Computed values

| Crystal | Space group | Theory | Mean atomic volume [Å³/atom] |
|---|---|---|---|
| Mg2Cu4S3Se3 | P3m1, trigonal | BLYP | 22.7 |